DFT results

Calculations on skippenite (Bi2Se2Te) (R-3m) (+1.2% shear strain between [1-100] and [11-20]) with GFN1-xTB (tight binding) yield an energy relative to the unstrained structure of 0.224 meV atom⁻¹ and a shear stress component of 0.220 GPa.
With PET-OMat-S (machine-learned potential), we obtain for hexagonal Li2AgAs (P63/mmc, #194) (remark: without LO-TO splitting) a highest optical phonon frequency at Γ of 420 cm-1.
With SCAN, we obtain for tetragonal RbLiMgTe2 (I-4m2, #119) an atomic volume of 32.1 Å³ per atom.
With DFT-LDA, we obtain for Li3As (P63/mmc) (remark: doubtful: it includes the strain energy of another functional's geometry) an enthalpy of formation of -0.77 eV atom⁻¹. As measured, it has a formation enthalpy of -0.881 eV/atom.
Calculations on ScMnRhPt (F-43m) with DFT (PBEsol) (remark: without LO-TO splitting) yield a highest optical phonon frequency at Γ of 254 cm-1.
Calculations on TiIr2Ga (Fm-3m) with DFT (PBEsol) (remark: without LO-TO splitting) yield a highest optical phonon frequency at Γ of 232 cm-1.
With r2SCAN meta-GGA, we obtain for tetragonal AgBS2 (I-42d, #122) a mean high-frequency relative permittivity of 7.037, a n_avg (long-wavelength limit, mean over directions) of 2.653 and a signed birefringence (n_ε − n_ω) of -0.121.
With r2SCAN+D3(BJ), we obtain for monoclinic PtSeTe (C2/m, #12) an atomic volume of 23.2 Å³ per atom.
With DFT-LDA, we obtain for PbFCl-type LaSeF (P4/nmm, #129) (remark: doubtful) a static k value of 16.9.
With PET-OMAD-S (machine-learned potential), we obtain for CsYHgSe3 (Cmcm) an orientation-averaged phonon thermal conductivity at 300 K of 0.754 W/m-K and a direction-averaged lattice contribution to the thermal conductivity at 300 K with every element isotopically pure of 0.757 W/m-K.
With DFT (PBEsol), we obtain for rhombohedral Li2TaBiO6 (R3, #146) (+1.5% biaxial strain in (0001), no Poisson relaxation) a calculated direct gap E_g,dir of 1.731 eV.
Calculations on orthorhombic Cs4Cu3Ag (Pmm2, #25) (biaxially strained by -1% in the (001) plane) with DFT (PBEsol) yield an atomic volume of 37.2 Å³ per atom.
With DFT (PBEsol), we obtain for BaCa3Te4 (Pm-3m) an enthalpy of formation of -1.61 eV atom⁻¹.
With DFT (PBEsol), we obtain for rhombohedral Sr2Pd3Ge (R-3m, #166) a C33 of 151.4 GPa, a C44 of 13.92 GPa, a Drude plasma energy ħω_p averaged over directions of 4.385 eV, a basal-plane Drude plasma energy ħω_p of 3.584 eV, a bare c-axis plasma frequency ω_p,c of 5.656 eV and a direction-averaged ρλ of 15.44 10⁻¹⁶ Ω m².
With r2SCAN meta-GGA, we obtain for Tl2LiYI6 (Fm-3m) (remark: without LO-TO splitting) a highest optical phonon frequency at Γ of 210 cm-1.
With r2SCAN meta-GGA, we obtain for orthorhombic SrZrF6 (Cmme, #67) an atomic volume of 13.8 Å³ per atom.
With r2SCAN meta-GGA, we obtain for AlIn3PAsSb2 (Cm) a mean interatomic distance between indium and its 4 nearest neighbouring atoms of 2.721 angstrom and a mean interatomic distance between aluminum and its 4 nearest neighbouring atoms of 2.564 angstrom.
Calculations on hexagonal Ag2LiSb (P63/mmc, #194) with DFT (PBEsol) yield a mean density of states in a window of roughly ±0.4 eV centred on E_F of 0.141 states/eV per atom and a maximum zone-centre phonon frequency ω_max of the modelled cell of 370.6 cm-1.
With r2SCAN meta-GGA, we obtain for tetragonal LaEuPo2 (P4/mmm, #123) a longitudinal acoustic velocity (polycrystalline average) of 3.029 km s⁻¹, a S-wave velocity of the polycrystalline material of 1.703 km s⁻¹ and an elastic Debye temperature θ_D of 169.2 K.
With SevenNet-0 (machine-learned potential), we obtain for trigonal ZrPd2P2 (P-3m1, #164) a bulk modulus B_0 of 150 GPa.
Calculations on orthorhombic AgAuCuVTe4 (P222, #16) with DFT (PBEsol) yield a harmonic mean of the directional hole effective masses of 0.369 m_0, a G_H of 13.75 GPa, an isotropic Young's modulus in the Voigt–Reuss–Hill (VRH) scheme of 35.45 GPa, a maximum zone-centre phonon frequency ω_max of the modelled cell of 266.6 cm-1, an enthalpy of mixing ΔH_mix from the P-42m end members Ag2CuVTe4 and Au2CuVTe4 of -0.252 meV atom⁻¹ and a polycrystalline Poisson's ratio ν (Hill average) of 0.289.
Calculations on Ir3PtAl4 (P4/mmm) with PET-OMAD-S (machine-learned potential) yield an enthalpy of formation of -0.92 eV atom⁻¹.
With MACE-MPA-0 (machine-learned potential), we obtain for hexagonal ZrMoCN (P-6, #174) (remark: without LO-TO splitting) a highest optical phonon frequency at Γ of 600 cm-1.
With EV93, we obtain for tetragonal CsHI2 (I4/mcm, #140) a calculated direct gap E_g,dir of 4.037 eV.